Y3CuN (Cmcm) by r²SCAN → N quadrupolar coupling magnitude 0.420 MHz, N NQR frequency ν_NQR (highest line) 0.366 MHz
AcAl(PO4)2 (C2/m) by r²SCAN → mh* along b 1.1 m_0, hole effective mass along the a axis 2.4 m_0
Hf2Ni3Al (P63/mmc) by r²SCAN → product of resistivity and electron mean free path along the least favourable axis 13.9 ×10⁻¹⁶ Ω m²
BaCu4VO(PO4)4 (P4212) by r2SCAN+U → modulus of rigidity 38.6 GPa, Young's modulus E 99.2 GPa, Poisson's coefficient ν 0.29, density ρ 4.24 g/cm³, K 75.5 GPa, elastic anisotropy index Aᵁ 1.2
Ag4HfF10 (I4/m) by r²SCAN → μ_0M_s 0.12 T, degree of spin polarisation at the Fermi energy -100 %
LaPdAl4Ge2 (R-3m) by r²SCAN → occupation n_5d per La atom 2.0, mean energy of the filled lanthanum 5d states measured from the Fermi level -2.70 eV, occupation n_4f per La atom 0.2, mean energy of the filled lanthanum 4f states measured from the Fermi level -1.68 eV, occupation n_4d per Pd atom 9.3, mean energy of the filled palladium 4d states measured from the Fermi level -4.61 eV
Cs2HgMnCl6 (Fm-3m) by r2SCAN+U+rVV10 shifted to the HSE06 gap → static refractive index n(0) 1.91, ε∞ 3.64, real part of the complex refractive index at 589 nm 1.99, optical absorption edge at 1 μm⁻¹ (direct transitions only) 2.95 eV, computed absorption onset energy minus bandgap 1.25 eV, optical absorption edge at 10 μm⁻¹ (direct transitions only) 3.41 eV
La2Co4InGe3 (P-4m2) by r²SCAN (remark: metallic, and in good metals electrons carry most of the heat) → K/μ 1.69, speed of longitudinal sound waves 4.52 km/s, transverse wave speed cT 2.60 km/s, Debye-averaged speed of sound 2.88 km/s, T_Debye 325 K, minimum lattice contribution to the thermal conductivity 0.78 W m⁻¹ K⁻¹
La3Ru2Pd (P4/mmm) by r²SCAN → mean Bader charge on lanthanum atoms 1.25 e, mean Bader charge on ruthenium atoms -1.31 e, mean Bader charge on palladium atoms -1.15 e
Sr2GdOsO6 (P2_1/c) by r²SCAN → hole effective mass at 7 degrees from the direction perpendicular to the ab plane 1.9 m_0, mh* along b 3.7 m_0, m* of holes at 7° from the a-axis 3.9 m_0
Sr2ScSbO6 (I4/m) by r2SCAN shifted to the HSE06 gap → refractive index perpendicular to the c axis at 589 nm 1.92, RI at 589 nm (along c) 1.94
Sr6BiSb2P (P21/c) by r2SCAN+rVV10 → effective hole mass along a direction tilted 2° from the c axis 1.2 m_0, mh* along b 3.0 m_0, m* of holes at 2° from the normal to (100) 4.1 m_0
RbLaTiSe4 (P2_1/m) by r2SCAN+rVV10 → atomic volume 30.9 Å³ per atom
Sc3AuAl3Ge2 (P-62m) by r²SCAN → Drude plasma frequency 3.23 eV, Fermi-surface rms average of vF 3.37 ×10⁵ m/s, ρλ 17.6 ×10⁻¹⁶ Ω m², minimum plasma frequency 2.07 eV, ħω_p (max) 3.68 eV, ρ × λ (best axis) 13.9 ×10⁻¹⁶ Ω m²
Ca4N2Te (Cmcm) by r²SCAN → modulus of rigidity 35.1 GPa, Young's modulus E 88.2 GPa, Poisson's coefficient ν 0.26, density ρ 3.52 g/cm³, K 60.5 GPa, elastic anisotropy index Aᵁ 0.39
CrMnRu4 (Amm2) by r²SCAN → product of resistivity and electron mean free path along the least favourable axis 18.6 ×10⁻¹⁶ Ω m²
SrVMoO6 (P1) by r2SCAN+U → net magnetization 0.11 μ_B/atom
NaEuTiNbO6F (Imma) by r²SCAN → occupation n_4d per Nb atom 2.5, occupied Nb 4d band centre relative to the VBM -3.62 eV, occupation n_2p per O atom 4.9, occupied O 2p band centre relative to the VBM -2.18 eV, occupation n_2p per F atom 5.6, occupied F 2p band centre relative to the VBM -4.82 eV
LiSr2Fe2N3 (C2/c) by r²SCAN → average spin moment per Fe atom including induced moments 2.88 Bohr magnetons
Ag5Bi (Cmmm) by r²SCAN → bandgap calculated with spin–orbit coupling (SOC) 0.00 eV
PmScNpO6 (P-31c) by r²SCAN (remark: 4f levels left out) → computed Eg^dir 2.16 eV, bandgap calculated with spin–orbit coupling (SOC) 1.84 eV
Li2NdPmSe4 (P2/m) by r²SCAN → effective electron mass at 8° to the c direction 0.42 m_0, electron m* (∥ b) 0.44 m_0, me* at 8° from the (100) plane normal 0.52 m_0
CaTa2Rh3 (P4/mmm) by r²SCAN → nearest-neighbour Ta–Rh distance 2.62 Å, nearest-neighbour spacing d(Ca–Ca) 3.16 Å
SiSe2 (P21/c) by r2SCAN+rVV10 → effective electron mass at 37° to the c direction 1.1 m_0, me* at 37° from the (100) plane normal 1.6 m_0, electron m* (∥ b) 1.7 m_0
Zr4Pt (I4/mmm) by r²SCAN → real relative permittivity (n² − k²) at 633 nm -7.0, ε2 at 633 nm 22
Mg2Co3Ga5 (C2/c) by r²SCAN → product of resistivity and electron mean free path along the least favourable axis 35.2 ×10⁻¹⁶ Ω m²
ScMgAg (I4mm) by r²SCAN → imaginary part of the dielectric constant due to interband transitions at 3 eV 7.7, imaginary part of the dielectric constant due to interband transitions at 5 eV 6.5
Ba3SbAs (P2_1/c) by r2SCAN+rVV10 → effective hole mass along the crystallographic c axis 1.1 m_0, mh* along b 1.7 m_0, hole effective mass perpendicular to the bc plane 13 m_0
C18H20CoN4O6 (P-1) by r2SCAN+rVV10 shifted to the HSE06 gap → static refractive index n(0) 1.68, ε∞ 2.83, real part of the complex refractive index at 589 nm 1.70, Δn(λ → ∞) 0.265, birefringence at 589 nm 0.284, V-number 43
Cs4ScNp3S8 (R-3m) by r2SCAN+rVV10 → net magnetization 0.75 μ_B/atom
Y6In5Al (Cmmm) by r²SCAN → CIE L* 82, a* (CIELAB colour) 1, b* -2, C* 2
Sr3Al2WO9 (P-3m1) by r2SCAN + SOC → VB spin splitting 0.00 meV, valence-band spin-splitting coefficient α 0.00 eV Å, conduction-band split-off energy 0.44 eV, spin splitting of the conduction band 0.00 meV, linear spin-splitting coefficient of the conduction band 0.00 eV Å